Q: What does r2SCAN with half a core hole give for an O atom (neighbours Ga at 1.83 Å (which has 4 O), Ga at 1.86 Å (3 O), Zn at 1.93 Å (4 O); 2.71 Å from the defect) at an O vacancy (charge 0; the missing O was bonded to 3 In and 1 Ga; nearest metals Ga at 1.8 Å, In at 2.0 Å, In at 2.4 Å, In at 2.5 Å and Ga at 3.5 Å) in amorphous multicomponent oxide with In, Ga and Zn cations in a mole ratio of 2:1:2 (1 eV broadening, energy scale calibrated to ZnO's measured peak) (remark: such values missed their lab check; a learned potential made the glass)?
A: The onset of the O K-edge absorption (where the cross-section reaches 0.25 Mb) is 532.21 eV, the centroid of the O K-edge absorption (over 528 to 548 eV) is 539.44 eV, the peak energy of the O K-edge absorption (1st of 5 peaks) is 534.7 eV, the peak energy of the O K-edge absorption (2nd of 5 peaks) is 538.1 eV, the peak energy of the O K-edge absorption (3rd of 5 peaks) is 540.1 eV and the peak energy of the O K-edge absorption (4th of 5 peaks) is 543.4 eV.

Task: estimate the a collision-limit estimate on ωB97M(2)//PBE0-D3(BJ) result for the gas-phase reaction Si(NHEt)(OMe)3 → Si(OMe)3 + NHEt (remark: not checked against measurements).
Answer: log10 of an upper bound on the high-pressure rate constant in s⁻¹ (200 °C) -30.9, log10 of an upper bound on the high-pressure rate constant in s⁻¹ (300 °C) -22.0 and log10 of an upper bound on the high-pressure rate constant in s⁻¹ (400 °C) -15.8

Task: estimate the PBEsol on HSE06 geometries result for the V_{Zn}-N_{O} complex in OZn (charge +1, spin 1, about C1 symmetry, nucleus: Zn with 3 O at 1.93 to 1.96 Å and 1 N at 2.19 Å, 2.19 Å from the atom with the most spin).
Answer: quadrupole coupling eQVzz/h of ⁶⁷Zn 27.1 MHz and net spin on the atom (in its Voronoi cell) 0.065 electrons

Task: estimate the r2SCAN+rVV10 result for one N2 molecule in P-doped amorphous SiO2 (PSG) with eight Si atoms for every P atom (simulation cell Si32P4O74) (at one cell's bottleneck, in a ring of 9 Si and 9 O atoms, centred 1.45 Å from the nearest atom of the undisturbed glass, closest contact N to O 2.60 Å) (remark: not checked against measurements; the glass is a bond-switching model).
Answer: barrier to permeation (highest point of the easiest path through the glass, relative to the free gas) 0.94 eV, barrier to diffusion (highest point of the easiest path through the glass, relative to the lowest site) 1.28 eV and zero-point correction to the barrier to permeation 0.05 eV

Q: What does optB88-vdW//r2SCAN+rVV10 give for the reaction C4H12NOSi* + H* → C4H13NOSi at a full inhibitor layer of bis(dimethylamino)dimethylsilane (bound by SiMe2(NMe2)2 + H* → SiC4H12N* + C2H7N; 3.1 per nm²) on OH-terminated amorphous Ta2O5 (4.7 OH nm⁻²) (1.27 nm² cell) (remark: r2SCAN+rVV10 missed its lab check on layers' densities and losses; one patch of a glass that a learned potential made; the slab has a lower form)?
A: The activation barrier is 0.58 eV, the reaction energy (to the adsorbed products) is 0.55 eV, the reaction energy (to the separated products) is 2.26 eV and the desorption energy of the gaseous product is 1.71 eV.

Task: estimate the transition-state theory on optB88-vdW//r2SCAN+rVV10 result for Mo(C6H6)2 adsorbed on a full inhibitor layer of bis(dimethylamino)dimethylsilane (bound by SiMe2(NMe2)2 → SiC6H17N2* + ½ H2; 2.0 per nm²), less one molecule per cell, on bare Mo(110) (1.54 nm² cell) (remark: not checked against measurements; a structure isn't fully relaxed; its electronic state is in doubt; the inhibitors move aside, over an unknown barrier; with estimated vibrations).
Answer: Arrhenius activation energy of molecular desorption (250 °C) 2.67 eV, log10 of the rate constant of molecular desorption in s⁻¹ (150 °C) -14.0, log10 of the rate constant of molecular desorption in s⁻¹ (250 °C) -7.9 and log10 of the rate constant of molecular desorption in s⁻¹ (350 °C) -3.8

Q: What does HSE06-D3(BJ)//r2SCAN+rVV10 give for the reaction Mo(CO)6 → MoC6O6(NH2)* (in which the surface's Si-N bond parts, with what it took from the surface in brackets) at a full inhibitor layer of 1,2,4-triazole (bound by triazole + NH2* → C2H2N3* + NH3; 3.4 per nm²), less one molecule per cell, on amorphous Si3N4 surface with 4.3 NH2 nm⁻² and 4.3 NH nm⁻² (1.16 nm² cell) (remark: not checked against measurements; its edge-sharing tetrahedra may be unusually reactive; one patch of a glass that a learned potential made; the slab has a lower form)?
A: The transition-state energy (relative to the separated reactants) is 1.35 eV, the activation barrier (from the adsorbed state) is 2.13 eV, the shift of the transition-state energy by the inhibitor (inhibited less uninhibited surface, each at its best site) is 0.47 eV and the reaction energy (from the separated reactants to the adsorbed products) is -0.38 eV.

Task: estimate the r2SCAN+rVV10 result for one V atom on free-standing monolayer 1H-MoS2 with a 21.8° tilt boundary of pentagons and heptagons, with S-S bonds (at its deepest site).
Answer: distance from the sheet's mid-plane 0.00 Å, Bader charge of V 1.30 e, Hirshfeld moment of V 0.00 μB, net spin moment 1 μB, shortest V-S distance 2.28 Å and shortest V-Mo distance 2.49 Å

Q: What does DD-RSH-CAM give for Zr_{Al} in Al7BN8 (Cm) (an ordered alloy, on the 4b site with 4 N neighbours at a mean 1.90 Å) (remark: the carriers may be the host's own; a charge may not be stable; a further charge may be stable; this method missed its lab check)?
A: The lowest stable charge is -3 e.

Task: estimate the r2SCAN+rVV10 result for one zinc atom on an unsupported 1H-MoSe2 monolayer with a pair of selenium vacancies stacked directly above one another in the two faces (remark: not checked against measurements; assumes that the spin changes freely).
Answer: barrier to pass through the sheet from where it lands 2.00 eV

Task: estimate the HSE06 at r2SCAN's lattice result for the H_{i}-H_{i} complex in hexagonal La2O3 (P-3m1) (charge +2, at a 4-fold site of O, C1 but nearly Cs symmetry, local vibrational mode: the highest of 6, shared by the defect's H and H).
Answer: harmonic wavenumber 3281 cm-1

Task: estimate the ωB97M-V//ωB97X-D3(BJ) result for the gas-phase dissociative ionization e⁻ + GaMe2(OCH2CF3) → GaMe(OCH2CF3) + CH3⁺ + 2 e⁻ (remark: not checked against measurements).
Answer: thermochemical threshold energy at 0 K 12.98 eV

Q: What does rev-vdW-DF2 give for HCOOH adsorbed on Rh(111) with an C precoverage of 4.0 nm⁻² (1.01 nm² cell)?
A: The shortest bond from adsorbate O to surface Rh is 2.15 Å, the longest O-C bond length within the adsorbate is 1.31 Å, the C-H bond length within the adsorbate is 1.10 Å and the O-H bond length within the adsorbate is 1.01 Å.

Task: estimate the PBEsol on r2SCAN+rVV10 geometries result for a freestanding (112)-oriented tetragonal ZrO2 (P42/nmc) thin film with a thickness of 8 cation layers (indexed on a 3.6 × 3.6 × 5.2 Å cell, with 1 H2O taken up on each face per 37 Å² cell) (remark: not checked against measurements; it may have no barrier to the lower form; sensitive to the arrangement of H; only metastable).
Answer: magnitude of the difference between its faces' vacuum levels 0.01 eV

Task: estimate the PBE0-D3(BJ) result for the gas-phase reaction Si2Cl6 + NH3 → SiCl3(NH2) + SiHCl3 (remark: not checked against measurements).
Answer: reaction enthalpy at 298 K -59.9 kJ/mol and reaction entropy at 298 K and 1 bar 35 J/(mol K)

Q: What does scalar-relativistic r2SCAN give for the La–Ta pair (neutral atoms, isolated) (lowest electronic state found, positive if the Ta end is positive)?
A: The dipole moment (1.5 Å apart) is -1.42 D, the dipole moment (1.6 Å apart) is -1.35 D, the dipole moment (1.8 Å apart) is -1.76 D, the dipole moment (2 Å apart) is -5.14 D and the dipole moment (2.2 Å apart) is -5.03 D.